compound; space group; system; functional; remark; result
the gas-phase reaction VCp2 + HF → VCpF + CpH; -; -; transition-state theory on r²SCAN-D4//PBE0-D3(BJ); "not checked against measurements; the saddle lies below the separated products; the barrier from the reactants' complex may be much higher"; "log10(k_obs/s⁻¹) under pseudo-first-order conditions, 100 Pa co-reactant, 200 °C -0.6; log10(k_obs/s⁻¹) under pseudo-first-order conditions, 100 Pa co-reactant, 300 °C 0.3; log10(k_obs/s⁻¹) under pseudo-first-order conditions, 100 Pa co-reactant, 400 °C 0.9"
beta-Ga2O3; C2/m; W on Ga's site, octahedral Ga site, charge +3, no free-carrier scattering, 1e20 defects/cm³, averaged over directions; r²SCAN + T-matrix and Boltzmann transport; "this method missed its lab check on dopants that give free carriers; the defect's scattering is probably a little low; the change in the bonds probably reaches beyond the atoms calculated"; "lattice thermal conductivity κL at 300 K for a boundary mean free path of 20 nm 4.56 W/mK; lattice thermal conductivity κL at 300 K for a boundary mean free path of 100 nm 6.31 W/mK; lattice thermal conductivity κL at 300 K for a boundary mean free path of 1000 nm 8.62 W/mK"
Ru(acac)(CO)* → Ru(CO)* + acac* on Ru(0001); -; acac: acetylacetonate; r²SCAN+rVV10//rev-vdW-DF2; this method puts whole depositions too far uphill; ΔE of reaction with adsorbates at infinite separation 0.09 eV
a-InGaO (In:Ga = 2:1); -; "O atom (bonded to 2 In and 1 Ga; 3.39 Å from the defect) at an O vacancy holding one H (charge +1; as H on metal; the missing O was bonded to 1 In and 2 Ga; nearest metals Ga at 2.1 Å, Ga at 2.5 Å, In at 3.1 Å, Ga at 3.2 Å and Ga at 3.6 Å)"; LAK on r²SCAN geometries; "such values missed their lab check; a learned potential made the glass"; ¹⁷O quadrupolar coupling constant C_Q 5.03 MHz
amorphous InGaZnO4 of low density (4.75 g/cm³); -; "Zn atom (bonded to 4 O; 2.49 Å from the defect) at interstitial H (charge -1; as a hydroxyl; nearest metals Zn at 2.5 Å, In at 2.7 Å, In at 2.7 Å, Ga at 2.9 Å and Ga at 3.6 Å)"; HSE06 on r²SCAN geometries; "such values missed their lab check; a learned potential made the glass; it may ionize in a larger cell; metals trap two of the electrons, and in HSE06 such forms are almost never as stable as charge +1"; ⁶⁷Zn quadrupolar coupling constant C_Q 28.3 MHz
hydrogenated amorphous silicon carbon nitride (SiCN:H) with 21 at.% H (model composition Si₄₆N₃₂C₂₆H₂₈); -; reaction Si-N + H2O → Si-OH + H-N of one molecule with one Si-N bond, 3 typical bonds, averaged; r²SCAN on r²SCAN+rVV10 geometries; "barely checked against measurements; the glass is a bond-switching model; this glass's gap and easiest reactions may be those of defects; probably about 0.2 eV too low, to judge by coupled cluster on molecules; many such bonds gave no path; at some sites the attacked bond doesn't fully break; at some sites a higher saddle may lie on the way"; ΔE‡ (relative to the separated gas molecule and glass) 1.83 eV
gas-phase dissociative ionization e⁻ + SnMe2F → SnMeF + CH3⁺ + 2 e⁻; -; -; CCSD(T)//ωB97X-D3(BJ); not checked against measurements; minimum energy thermochemically required for the reaction at 0 K 11.08 eV
[Ru(C₆H₄N₃)(H₂O)₅]+ in water; -; "octahedral, singlet, ligand bound by 1 ring N; ligand, in any protonation state: benzotriazole"; ωB97M-V/SMD//B3LYP-D4 with 12 explicit outer waters; -; intrinsic atomic orbital charge summed over the explicit outer waters 0.27 e
alpha-quartz silicon(IV) oxide; -; silver incorporated on the silicon sublattice, charge -1, atom: O with 1 Si at 1.60 Å and 1 Ag at 1.97 Å, 2.0 Å from the defect; PBEsol ΔSCF on r²SCAN geometries; such values missed their lab check; O 1s BE shift vs. pristine crystal -2.77 eV
amorphous oxide with a metal composition of In:Ga:Zn = 1:1:4; -; In atom (bonded to 6 O at 2.08 to 2.36 Å), quenched sample no. 4, free of defects; LAK on r²SCAN geometries; "such values missed their lab check, which had only other elements; a learned potential made the glass; the sign means little, as η is near 1"; indium-115 quadrupolar coupling C_Q -240 MHz
amorphous In-Ga-Zn oxide (In:Ga:Zn = 2:1:2); -; "Ga atom (bonded to 4 O; to 5 O without the defect; 3.35 Å from the defect) at an O vacancy holding one H (charge -1; as H on metal; the missing O was bonded to 1 In, 1 Ga and 2 Zn; nearest metals Ga at 1.5 Å, In at 1.9 Å, Zn at 2.2 Å, In at 3.0 Å and In at 3.6 Å)"; LAK on r²SCAN geometries; "such values missed their lab check; a learned potential made the glass; metals trap two of the electrons, and in HSE06 such forms are almost never as stable as charge +1"; ⁷¹Ga quadrupolar coupling constant C_Q -20.8 MHz
cubic Pt (platinum); Fm3̄m; free-standing (111) slab, 1.36 nm thick,, 6-layer slab; r²SCAN on rescaled PBEsol geometries; not checked against measurements; "excess energy with respect to bulk at 0 K 0.234 eV per atom; (E − E_bulk)/A at 0 K (A the nominal surface area) 1.67 J/m²"
amorphous Al2O3 with 7.2 OH per nm²; -; "reaction O-H* + AlMe2(OiPr) → O-AlMe(OiPr)* + CH4 (AlMe2(OiPr) = isopropoxodimethylaluminium) at a full inhibitor layer of aniline (bound by aniline + OH* → C6H6N* + H2O; 4.5 per nm²), less one molecule per cell,, 1.11 nm² cell"; r²SCAN+rVV10; "not checked against measurements; one patch of a glass that a learned potential made; other bonds change too; the slab has a lower form"; "adsorbed-product state energy with respect to the isolated reactants -1.36 eV; reaction energy including product desorption, relative to the separated reactants -2.52 eV"
isolated neutral Si–Cd atom pair; -; lowest electronic state found, interaction energy divided by the bare nuclear Coulomb repulsion; scalar-relativistic r²SCAN; not checked against measurements; "screening function at an interatomic distance of 0.2 Å 0.245; screening function at an interatomic distance of 0.25 Å 0.189; screening function at an interatomic distance of 0.3 Å 0.150; screening function at an interatomic distance of 0.35 Å 0.122; screening function at an interatomic distance of 0.4 Å 0.0983; screening function at an interatomic distance of 0.45 Å 0.0793"
tetragonal lutetium osmium silicide LuOs₂Si₂; I4/mmm; -; RPBE; not checked against measurements; "(ħω_p,a)² 18.9 eV²; square of the intraband plasma energy along the c axis 25.9 eV²"
monoclinic ZrO2; P21/c; Mo on Zr's site, net spin 0 μB at charge +2 and 1 μB at charge +1; DFT (r2SCAN); -; "ΔQ (+2/+1) 1.43 amu^½ Å; largest single-atom relaxation between charge states +2 and +1 0.13 Å"
clean NiSi(010) (Pnma setting, b the shortest axis); -; Cl atom (bonded to Si, and to Ni of the surface) of intact adsorbed SiMe3Cl, areal coverage of 0.89 per square nanometer; RPBE ΔSCF on r²SCAN+rVV10 geometries; "not checked against measurements; the thin slab distorts; the surface is metastable, as it has a lower form; at best metastable, as a reacted form is lower"; core-level Cl 2p3/2 binding-energy shift (relative to Cl bonded to Si in gaseous SiMe3Cl, after adding the adsorbate-free surface's work function) -0.79 eV
GaAs (gallium monoarsenide); -; zinc incorporated on the gallium sublattice, q = -1; DFT (r2SCAN); -; Zn self-force constant (same in all directions) 7.1 eV/Å²
Si0.5Ge0.5(100)-(2×1), with one Cl on each dimer atom; -; reaction Cl* + Si2H6 → SiH3* + SiH3Cl, 1.22 nm² cell, gas at 10 Pa; transition-state theory on r²SCAN+rVV10; "this method missed its lab check on sticking probabilities; a lower, reacted state exists; one random arrangement of the alloy; with estimated vibrations"; "log10(A / s⁻¹) for the reaction from the adsorbed state at 250 °C 11.1; log10[k(250 °C)/s⁻¹] for the adsorbed precursor state reacting -5.6"
amorphous oxide with a metal composition of In:Ga:Zn = 1:2:1; -; "O vacancy (charge +1; the missing O was bonded to 1 In, 1 Ga and 1 Zn; nearest metals In at 1.9 Å, Zn at 2.0 Å, Ga at 2.7 Å, Zn at 3.4 Å and Ga at 3.5 Å)"; hybrid DFT (HSE06); "not checked against measurements; a learned potential made the glass; it may ionize in a larger cell"; relative energy referenced to the average of the two adjacent charge states (if positive, not stable at any Fermi level) 0.42 eV
gas-phase reaction Al(CH3CH(CH2)CH3)2(CH2CHCH2) → Al(CH3CH(CH2)CH3)(CH2CHCH2)(CH3) + CH3CHCH2; -; -; optB88-vdW//PBE0-D3(BJ); not checked against measurements; reaction enthalpy ΔrH at T = 298 K 71.1 kJ/mol
gas-phase ion-pair formation e⁻ + Sn(allyl)Cl3 → SnCl3⁻ + allyl⁺ + e⁻; -; -; ωB97M-V//ωB97X-D3(BJ); not checked against measurements; minimum energy thermochemically required for the reaction at 0 K 6.16 eV
thermal ALD of Al3Ti on Al-terminated Al3Ti(110) from Ti(CH3)2Cp2, then AlI3, then H2; -; doses: 10 Pa for 2 s then 100 Pa for 10 s then 100 Pa for 10 s, with 5 s purges; a mean-field microkinetic model on RPBE//rev-vdW-DF2 (worse than guessing on published processes); "this model missed its lab check; the model has no sink for the precursor's carbon, so any that stays limits growth; no growth of Al3Ti; that may be false, as this functional puts deposition too far uphill"; "net areal density of Al atoms added per cycle at 100 °C 0.00 atoms/nm²; net areal density of Ti atoms added per cycle at 100 °C 0.00 atoms/nm²; net areal density of Al atoms added per cycle at 200 °C -0.055 atoms/nm²; net areal density of Ti atoms added per cycle at 200 °C -0.018 atoms/nm²"
pristine rutile TiO₂(110); -; "etch step *TiBr + HBr(g) → *TiBr-Br + H (on 1 O) (HBr splitting its H-Br bond; once the site has reacted with 1 HBr), surface unit cell of 1.15 nm²"; ωB97M-V//r²SCAN+rVV10; "not checked against measurements; a barrierless path may exist; a higher saddle may lie on the way; a lower path may exist; other bonds change too; sensitive to the slab's thickness; the product isn't quite the equation's; the saddle covers only a later part of the step; the saddle covers only part of the step"; reverse reaction barrier 0.45 eV
bare m-HfO₂(1̄11) surface; -; ligand transfer O* + BF3 → O-BF2* + F*, which hands F to a top Hf atom (originally bonded to 6 O), surface unit cell of 1.31 nm²; ωB97M-V//r²SCAN+rVV10; "not checked against measurements; a higher saddle may lie on the way; the saddle covers only a later part of the step"; "intrinsic activation energy (relative to the adsorbed reactant) 0.45 eV; saddle-point energy relative to the separated reactants -2.17 eV"
(100)-oriented NiO with a clean surface; -; etch step CH3Cl(g) → CH3 (on 1 Ni) + Cl (on 1 Ni) (CH3Cl breaking its C-Cl bond), surface unit cell of 1.38 nm²; r²SCAN+rVV10; no Hubbard U; "ZPE correction to the adsorption energy before reaction 0.04 eV; zero-point energy correction to the reaction energy, from separated reactants to product -0.01 eV"
aqueous cleavage of the Ge-Ge bond of GeH2(GeH3)-GeH3 (a cluster model of germanium) by water (helped by F⁻); -; microsolvated by 3 additional H2O, c(etchant) = 1 mol/L, direct path without an adduct; ωB97M-V/C-PCM//B3LYP-D4; "this method missed its lab check; ωB97M-V's barriers for Ge and SiGe are far above those from measured etch rates"; "Gibbs free energy of activation ΔG‡ at 25 °C for the greatest climb from the reactants or any previously reached minimum 153.7 kJ/mol; base-10 logarithm of the per-bond Eyring rate in s⁻¹ at 25 °C and an etchant concentration of 1 mol L⁻¹ -14.1"
orthorhombic YSi (yttrium monosilicide); Cmcm; Y-rich by 0.2 at.%; PBEsol + dilute-defect thermodynamics; "the same calculation in r2SCAN missed its lab check on diffusion in compounds; a lower path may exist"; "sum of effective vacancy formation and migration energies for Si vacancy diffusion along b at 300 °C 4.86 eV; sum of effective vacancy formation and migration energies for Y vacancy diffusion along b at 300 °C 6.73 eV; effective activation energy for diffusion along b via the Si antisite-vacancy pair at 300 °C (formation + migration) 11.56 eV; effective activation energy for diffusion along b via the Y antisite-vacancy pair at 300 °C (formation + migration) 4.19 eV; effective activation energy for divacancy-mediated diffusion along the b axis at 300 °C (formation + migration) 5.65 eV; Q_eff for Si interstitial-mediated diffusion, ∥ b, 300 °C (E_f + Em) 5.98 eV"
adsorbate-free Co(0001) surface; -; ordered monolayer of the phosphonic acid C2H7O3P (R-PO(OH)2 → RPO3H* + ½ H2, R = ethyl), 3.81 molecules/nm², 1 per cell; rev-vdW-DF2; not checked against measurements; "reaction energy per molecule relative to the uncoated surface and gas-phase molecules (negative = favorable) -1.78 eV; energy change per unit area on reaction of the gas with the uncoated surface (negative if energy is released) -6.8 eV/nm²; WF of the uncoated surface 5.23 eV"
interstitial oxygen in amorphous indium gallium zinc oxide (In:Ga:Zn = 1:3:6); -; at a site where it rests at charge 0 as a peroxide ion, with O bonded to Ga at 2.25 Å, In at 2.27 Å, and O bonded to Ga at 1.92 Å, Zn at 2.03 Å, Zn at 2.27 Å, Fermi level at the conduction band minimum, against ½O2; DFT (r2SCAN); "a learned potential made the glass; not checked against measurements, and a related check on crystals missed; a single hole may be bound too weakly; one site in one model"; E_form, charge state -1 -0.08 eV
saddle point for the gas-phase AlCl₃ + H → AlCl₂ + HCl abstraction reaction; -; reaction path with spin multiplicity 2; ωB97X-D3(BJ); -; "magnitude of the imaginary wavenumber 627 cm-1; Al–H distance for the extra bond between the two reactants 1.98 Å; Mayer bond order (MBO) of the additional Al–H bond linking the reactants 0.32; total Hirshfeld charge of the reactant 1 fragment -0.08 e; integrated spin density on the atoms of reactant 1 0.88"
gaseous TiCl(OMe)2⁻; -; triplet, anion of: chlorodimethoxotitanium; ωB97X-D3(BJ); a ground state's spin is unsure; E_ZPE 2.226 eV